First-principles data

Q: What does PBEsol give for a neutral Sc vacancy (12-fold site) in Sc4PtIn3 (P4/mmm) (32-atom cell)?
A: The density of states within about 0.4 eV of the Fermi level is 0.805 states/eV per atom.

Q: What does LDA give for Cu2PS4 (I-42m, no. 121)?
A: The density of states within about 0.4 eV of the Fermi level is 0.678 states/eV per atom.

Q: What does r2SCAN give for SrPd3Si (P4/nmm, no. 129)?
A: The density of states within about 0.4 eV of the Fermi level is 0.378 states/eV per atom.

Task: estimate the PBEsol result for the neutral phosphorus vacancy (site 3 of 4) in ordered InP0.875As0.125 (Pmmm, no. 47) (32-atom cell).
Answer: density of states within about 0.4 eV of the Fermi level 0.388 states/eV per atom

Q: What does r2SCAN give for dinickel germanide (Ni2Ge) (P6_3/mmc, no. 194)?
A: The density of states within about 0.4 eV of the Fermi level is 0.549 states/eV per atom.

Q: What does r2SCAN give for ScZr3Zn8 (P3m1, no. 156)?
A: The density of states within about 0.4 eV of the Fermi level is 0.873 states/eV per atom.

Q: What does HSE06 give for Ba3Ir4Ge16 (Fmmm, no. 69)?
A: The density of states within about 0.4 eV of the Fermi level is 0.369 states/eV per atom.

Q: What does HSE12s give for oxygen substituting for carbon in ZrTaAlC (P6_3mc, no. 186) (25% O)?
A: The density of states within about 0.4 eV of the Fermi level is 0.263 states/eV per atom.

Task: estimate the optPBE-vdW result for O substituting for N in Hf3GeCN (P-3m1) (25% O).
Answer: density of states within about 0.4 eV of the Fermi level 0.334 states/eV per atom

Q: What does optB88-vdW give for a neutral C vacancy in Ge7C (P-43m) (32-atom cell)?
A: The density of states within about 0.4 eV of the Fermi level is 0.318 states/eV per atom.

Task: estimate the r2SCAN result for a neutral titanium antisite on the zirconium site in ordered Zr0.5Ti0.5PdCuAl (P-4m2, no. 115) (32-atom cell).
Answer: density of states within about 0.4 eV of the Fermi level 0.447 states/eV per atom

Q: What does optPBE-vdW give for Hf4BN2 (Cmcm, no. 63) (remark: doubtful: the average over energy may be far from the value at the Fermi level itself, and can even change the other way)?
A: The density of states within about 0.4 eV of the Fermi level is 0.377 states/eV per atom.

Q: What does optB88-vdW give for ZrTiSe3Te (Pm)?
A: The density of states within about 0.4 eV of the Fermi level is 0.342 states/eV per atom.

Q: What does sX-LDA give for a neutral aluminum antisite on the gold site in Zr2AuAl3 (R-3m, no. 166) (48-atom cell)?
A: The density of states within about 0.4 eV of the Fermi level is 0.616 states/eV per atom.

Q: What does LDA give for TiGa (P-1, no. 2)?
A: The density of states within about 0.4 eV of the Fermi level is 0.790 states/eV per atom.

Task: estimate the HSE06 result for a neutral nickel antisite on the copper site in Ni3CuAl2 (P4/mmm, no. 123) (24-atom cell) (remark: doubtful: the average over energy may be far from the value at the Fermi level itself, and can even change the other way).
Answer: density of states within about 0.4 eV of the Fermi level 0.330 states/eV per atom

Task: estimate the r2SCAN+rVV10 result for nickel substituting for cobalt (12-fold site) in Ti4Co7Ge3Si3 (R3m, no. 160) (1 in 14).
Answer: density of states within about 0.4 eV of the Fermi level 0.727 states/eV per atom

Task: estimate the optB88-vdW result for Mg2Zr4In9Pb (Cm, no. 8) (close pair).
Answer: density of states within about 0.4 eV of the Fermi level 0.486 states/eV per atom

Task: estimate the PBEsol result for Au4AgSn (C2/m, no. 12).
Answer: density of states within about 0.4 eV of the Fermi level 0.269 states/eV per atom

Task: estimate the PBEsol result for iron substituting for ruthenium in NbRuNiAl (F-43m, no. 216) (1 in 8).
Answer: density of states within about 0.4 eV of the Fermi level 0.942 states/eV per atom, spin polarisation near the Fermi level -0.25 %, net spin moment of the cell 0.313 μB and largest spin moment on one atom 0.521 μB

Task: estimate the r2SCAN+SOC result for the neutral antimony vacancy (5-fold site) in Sr2YRh4Sb3 (P-4m2, no. 115) (30-atom cell).
Answer: density of states within about 0.4 eV of the Fermi level 0.597 states/eV per atom

Q: What does r2SCAN give for a neutral Si vacancy in Sc3Cu4Si2 (P-62m) (27-atom cell)?
A: The density of states within about 0.4 eV of the Fermi level is 0.513 states/eV per atom.

Q: What does HSE12 give for neutral hydrogen in an interstitial position in SrLa2Ag2Al7 (C2/m, no. 12) (36-atom cell)?
A: The density of states within about 0.4 eV of the Fermi level is 0.319 states/eV per atom.

Q: What does PBEsol give for praseodymium chromate(V) (PrCrO4) (I4_1/amd, no. 141)?
A: The density of states within about 0.4 eV of the Fermi level is 1.287 states/eV per atom, the spin polarisation near the Fermi level is 98.22 % and the largest spin moment on one atom is 1.744 μB.

Q: What does BEEF-vdW give for copper substituting for zinc in CaZnSi (P6_3/mmc, no. 194) (1 in 8)?
A: The density of states within about 0.4 eV of the Fermi level is 0.219 states/eV per atom.

Q: What does HSE06 give for aluminum substituting for zinc in Pd9CuZn2 (P4/mmm, no. 123) (1 in 8)?
A: The density of states within about 0.4 eV of the Fermi level is 0.629 states/eV per atom.

Q: What does HSE06 give for PdNiZn5 (P4/mmm, no. 123)?
A: The density of states within about 0.4 eV of the Fermi level is 0.290 states/eV per atom.

Q: What does PBEsol give for Ta substituting for V (next to 8 Mo and 6 V) in VMo (Pmmn) (12.5% Ta)?
A: The density of states within about 0.4 eV of the Fermi level is 0.848 states/eV per atom.

Q: What does r2SCAN+rVV10 give for a neutral In vacancy (4-fold site) in Sr3In7Ga4 (P-1) (28-atom cell)?
A: The density of states within about 0.4 eV of the Fermi level is 0.349 states/eV per atom.

Q: What does optB88-vdW give for neutral interstitial copper in NbCuSe2 (P6_3mc, no. 186) (32-atom cell)?
A: The density of states within about 0.4 eV of the Fermi level is 0.241 states/eV per atom.

Task: estimate the r2SCAN result for VSnS4 (Imma).
Answer: density of states within about 0.4 eV of the Fermi level 0.441 states/eV per atom, spin polarisation near the Fermi level 77.57 % and largest spin moment on one atom 1.230 μB

Q: What does AM05 give for copper substituting for cobalt in MgLaCoAl2 (P4/mmm, no. 123) (1 in 8)?
A: The density of states within about 0.4 eV of the Fermi level is 0.440 states/eV per atom.